polar orthorhombic (Pca21) Hf0.5Zr0.5O2 with Sr on 3.12% of the cation sites and compensating vacancies on 1.56% of the O sites ((001) film at 0% biaxial strain, one quasi-random Zr16Hf15SrO63 cell, single domain, axis 1 the long one and 3 along the polarization as counted from fluorite) was studied in DFT (r2SCAN) (remark: not checked against measurements), where its elastic constant C44 equals 87 GPa, its elastic constant C55 equals 80 GPa and its elastic constant C66 equals 115 GPa. The reaction Mo(PhEt)2 → C16H19Mo* + H* (by C-H scission, on the surface's metal atoms; Mo(PhEt)2 = bis(ethylbenzene)molybdenum) at a full inhibitor layer of trimethoxy(propyl)silane (bound by Si(nPr)(OMe)3 → SiC5H13O2* + CH3O*; 1.7 per nm²), less one molecule per cell, on TiN (100), bare (1.78 nm² cell, gas at 10 Pa) was studied in transition-state theory on rev-vdW-DF2//r²SCAN+rVV10 (remark: not checked against measurements; an unconfirmed saddle; its electronic state is in doubt; with estimated vibrations), where its log10 of the net rate per site in s⁻¹, ignoring competing reactions (150 °C) equals -6.5, its log10 of the net rate per site in s⁻¹, ignoring competing reactions (250 °C) equals -5.6 and its log10 of the net rate per site in s⁻¹, ignoring competing reactions (350 °C) equals -5.0. the reaction Ru(dmpd)2* → Ru(CH3C(CH)CHC(CH2)CH3)(dmpd)* + H* on Ru(0001) precovered with 3.8 NH per nm² (1.59 nm² cell, dmpd: 2,4-dimethylpentadienyl) was studied in r²SCAN+rVV10//rev-vdW-DF2 (remark: the same calculation in rev-vdW-DF2 missed its lab check on clean surfaces' barriers; the barrier may be too low, as DFT didn't follow the whole path; any barrier to entering the layer is left out), where its energy of the transition state relative to the gas-phase reactant equals -0.60 eV. CH3C(C)NCHC* dissociation to CH2C(C)NCHC* + H* at the (111) surface of nickel was studied in harmonic transition-state theory on r²SCAN+rVV10//rev-vdW-DF2 (remark: the same calculation in rev-vdW-DF2 missed its lab check on barriers), where its log10 of the forward rate constant in s⁻¹ (200 °C) equals -1.2, its log10 of the forward rate constant in s⁻¹ (300 °C) equals 1.1, its log10 of the forward rate constant in s⁻¹ (400 °C) equals 2.7 and its log10 of the backward rate constant in s⁻¹ (300 °C, per site at unit coverages) equals 5.9. Within B2GP-PLYP-D3(BJ)//ωB97X-D3(BJ), the EI fragmentation pathway CuBr + e⁻ → Cu⁺ + Br + 2e⁻ (gas phase) (remark: not checked against measurements; includes a large, rough spin-orbit shift) is found to have a thermochemical threshold energy at 0 K of 11.04 eV. Within r²SCAN-D4//ωB97X-D3(BJ), gaseous AlMe2(iBu) (name: isobutyldimethylaluminium) (remark: not checked against measurements; the ion is at best metastable) is found to have an adiabatic electron affinity of 0.12 eV and an anion vertical detachment energy of 0.81 eV. The band of the rock of CH3 bonded to Si (the 2nd highest in wavenumber of 3 such; one mode per cell) at the reacting site after the step O-H* + SiMe3(NMe2) → O-SiMe2(NMe2)* + CH4 on amorphous SiO2 with a surface OH density of 4.1 nm⁻² (1.5 nm² cell) was studied in rev-vdW-DF2 (remark: not checked against measurements; one small patch, and a learned potential made the glass; the product may have lower forms), where its infrared intensity (per cell, field normal to the surface) equals 2.3 km/mol. Within RPBE at r²SCAN's lattice, B on Si's site next to interstitial O in diamond cubic Si (Fd-3m) (charge -1, C1 but nearly Cs symmetry) is found to have a mean distance from O to 2 Si neighbours (for the defect's O, 64-site cell, one k-point) of 1.636 Å and a mean distance from B to 4 Si neighbours (for the defect's B, 64-site cell, one k-point) of 2.065 Å. Within r²SCAN-D4//ωB97X-D3(BJ), the gas-phase dissociative ionization e⁻ + SiF3(NH3) → SiF2(NH3)⁺ + F + 2 e⁻ (remark: not checked against measurements) is found to have a thermochemical threshold energy at 0 K of 12.29 eV. Within r²SCAN with semicore states, a Ga atom (bonded to 5 O at 1.88 to 2.03 Å) in amorphous Ga2O3 (defect-free, quenched sample 1) (remark: such values missed their lab check; a learned potential made the glass) is found to have a quadrupole coupling C_Q of ⁷¹Ga of 10.1 MHz. Within r²SCAN+rVV10, a single Cu adatom on one pseudomorphic layer of Mo grown on W(110) (remark: this method missed its lab check on metal adatoms; the added element's arrangement is assumed) is found to have an adsorption energy from the free atom (negative if bound) of -3.717 eV. Within PBE0-D3(BJ)//ωB97X-D3(BJ), the prereaction complex for WCl5(g) + Si(OH)(OSiH3)3(g) → W(OH)Cl4(g) + SiCl(OSiH3)3(g) (doublet; second reactant: a molecular model of a lone silanol; surface modeled: silica) (remark: not checked against measurements; strong spin-orbit coupling is left out) is found to have an enthalpy at 298 K relative to the separated reactants of -83.8 kJ/mol. Within PBEsol on r²SCAN+rVV10 geometries, a free-standing (-111) film of 5 cation layers cut from monoclinic (P21/c) HfO2 (with 4 × (O added as a peroxide) on each face per 44 Å² cell) (remark: not checked against measurements) is found to have a surface energy (mean of both faces, relative to the crystal and free O2 at 0 K) of 2.0 J/m², an energy relative to the bulk monoclinic (P21/c) phase and free O2 at 0 K of 539.8 meV per cation, an energy change from the bare film (per O added as a peroxide, taking up O2, negative if favorable) of 0.549 eV and a magnitude of the difference between its faces' vacuum levels of 0.00 eV. the reaction MoH2Cp2* → MoHCp2* + H* on Mo(110) precovered with 4.6 H per nm² (1.75 nm² cell) was studied in r²SCAN+rVV10//rev-vdW-DF2 (remark: the same calculation in rev-vdW-DF2 missed its lab check on clean surfaces' barriers; the clean surface's value is doubtful), where its energy of the transition state less that on the clean surface, both relative to the gas equals 0.03 eV. Au vacancy at an intrinsic stacking fault on the (111) plane of cubic Au (Fm-3m, no. 225) was studied in r²SCAN (VASP), where its relaxation volume (far from the fault) equals -6.9 Å³. An In atom (bonded to 5 O at 2.07 to 2.27 Å) in amorphous InGaZnO4 of low density (5.53 g/cm³) (defect-free, quenched sample 8) was studied in LAK on r²SCAN geometries (remark: such values missed their lab check, which had only other elements; a learned potential made the glass), where its quadrupole coupling C_Q of ¹¹⁵In equals 166 MHz. Within optB88-vdW//rev-vdW-DF2, the surface reaction IrCl3* + Zn* ⟶ IrCl2* + ZnCl* on the Ir(111) slab (remark: the same calculation in rev-vdW-DF2 missed its lab check; the saddle is only one stage's, and another may be higher; DFT didn't follow the whole path) is found to have an activation barrier from the separately adsorbed reactants of 0.05 eV. the Si_C defect near the polar-face SiO2/4H-SiC interface (3.8 Å into the 4H-SiC from interface 1, the Si face, (0001), of 4H-SiC against SiO2, at a site bonded to 4 Si, Fermi level at the VBM of 4H-SiC, against Si and graphite) was studied in hybrid DFT (HSE06) (remark: one site in one model; not checked against measurements), where its formation energy (charge +2) equals 3.54 eV, its formation energy (charge +1) equals 3.26 eV and its formation energy (charge 0) equals 3.50 eV. Within r²SCAN on HSE06 geometries, a vacancy of Hf in HfSiO4 (I41/amd) (charge -1, spin 1/2, about C1 symmetry, nucleus: Hf with 8 O at 1.97 to 2.36 Å, 2.36 Å from the atom with the most spin) (remark: this charge is never the stable one; the isotropic part lacks core polarization) is found to have an isotropic ¹⁷⁷Hf hyperfine coupling a of -12.1 MHz and an axial ¹⁷⁷Hf hyperfine coupling b (A∥ = a + 2b) of -0.49 MHz. The reaction GaCl3(g) + H* → GaCl2* + HCl(g) (exchange with a surface group; the two bonds swap partners) at a surface Ge atom next to Si on hydrogen-covered silicon (001) 2×1 surface (2.36 nm² cell) was studied in rev-vdW-DF2//r²SCAN+rVV10 (remark: not checked against measurements), where its activation barrier (from the adsorbed state) equals 1.01 eV, its transition-state energy (relative to the separated reactants) equals 0.36 eV, its reverse barrier (from the adsorbed products) equals 0.74 eV and its overall barrier (largest rise from any state to a later one, desorption included) equals 1.01 eV. Within ωB97M-V//ωB97X-D3(BJ), gaseous PMe2(NHMe) (name: dimethyl(methylamino)phosphine) (remark: not checked against measurements) is found to have a vertical ionization energy of 8.55 eV and an adiabatic ionization energy of 7.34 eV. Nb on Al's site in wurtzite AlN (P63mc) was studied in hybrid DFT (HSE06) (remark: a charge may not be stable), where its lowest stable charge equals -2 e. Within HSE06-D3(BJ)//r²SCAN+rVV10, the reaction H* → H(g) (desorption of a radical) at a surface Ga atom on otherwise clean GaAs(111)A-2×2 (a neighbouring As bears nothing, 1.66 nm² cell) (remark: not checked against measurements) is found to have a desorption energy of 1.53 eV. Within ωB97M-V//ωB97X-D3(BJ), the gas-phase dissociative ionization e⁻ + SnMe3I → SnMe3 + I⁺ + 2 e⁻ (remark: not checked against measurements) is found to have a thermochemical threshold energy at 0 K of 13.32 eV. Within transition-state theory on r²SCAN+rVV10, butanethiol adsorbed on β-Si3N4(0001) surface terminated with 6.0 Si-H and 6.0 NH groups per nm² (1.50 nm² cell, gas at 10 Pa) (remark: not checked against measurements) is found to have a log10 of the equilibrium fractional coverage by the intact molecule, ignoring reactions (250 °C) of -8.0. the gas-phase reaction TaCl5(AsH3) → TaCl5 + AsH3 was studied in PBE0-D3(BJ) (remark: not checked against measurements), where its bond dissociation enthalpy at 298 K equals 49.9 kJ/mol and its reaction entropy at 298 K and 1 bar equals 153 J/(mol K). The V(N)–H(i) center in h-BN (at the measured lattice, charge -1, spin 1/2, about Cs symmetry, nucleus: N with 3 B at 1.45 to 1.58 Å, 1.58 Å from the atom with the most spin, mean of 2 alike) was studied in hybrid DFT (HSE06), where its isotropic ¹⁴N hyperfine coupling a equals -2.93 MHz, its axial ¹⁴N hyperfine coupling b (A∥ = a + 2b) equals 0.34 MHz, its quadrupole coupling eQVzz/h of ¹⁴N equals 0.80 MHz, its field-gradient asymmetry η equals 0.32, its net spin on the atom (in its Voronoi cell) equals 0.005 electrons and its net s spin on the atom (in its PAW sphere) equals -0.001 electrons. Within harmonic transition-state theory on rev-vdW-DF2, CH3NHCHCH2* dissociation to CH3NHCCH2* + H* at the (0001) surface of cobalt (remark: this method missed its lab check on barriers) is found to have a log10 of the forward rate constant in s⁻¹ (200 °C) of 9.4, a log10 of the forward rate constant in s⁻¹ (300 °C) of 10.1, a log10 of the forward rate constant in s⁻¹ (400 °C) of 10.6, a log10 of the backward rate constant in s⁻¹ (300 °C, per site at unit coverages) of 8.6 and a log10 of the reaction probability per collision from the gas (300 °C) of 0.0. an isolated pair of neutral F and Hg atoms (lowest electronic state found, spin-unrestricted) was studied in scalar-relativistic r²SCAN, where its expectation value of S² (0.6 Å apart) equals 0.76, its expectation value of S² (0.7 Å apart) equals 0.75, its expectation value of S² (0.8 Å apart) equals 0.76, its expectation value of S² (0.9 Å apart) equals 0.76, its expectation value of S² (1 Å apart) equals 0.75 and its expectation value of S² (1.1 Å apart) equals 0.75. An O atom (bonded to 2 Si at 1.62 to 1.64 Å with an angle of 131°; 0.2 Å from the defect's centre; 3.2 Å into the amorphous Si4O5N2 from the interface) at an N vacancy (charge -1; 3.0 Å into the amorphous Si4O5N2 from the interface) in a stack of Si4O5N2 layer on the (001) surface of silicon was studied in HSE06 ΔSCF (remark: atoms' shifts narrowly missed their lab check; one small model of the interface; atoms move off their sites), where its core-level O 1s binding-energy shift (relative to the mean line inside the amorphous Si4O5N2 without the defect) equals -0.89 eV. the gas-phase dissociation B(SiH3)3⁺ (rearranged) → B(SiH3)2 + SiH3⁺ was studied in ωB97M-V//ωB97X-D3(BJ) (remark: not checked against measurements), where its dissociation energy at 0 K equals 2.85 eV. Within dielectric-dependent range-separated hybrid r²SCAN, tin atom replacing bismuth in a free-standing BiOCl monolayer (remark: such values missed their lab check) is found to have a transition level above valence band (+1/-1) of 2.79 eV, a transition level below conduction band (+1/-1) of 2.14 eV and a transition level relative to the vacuum level (+1/-1) of -6.01 eV.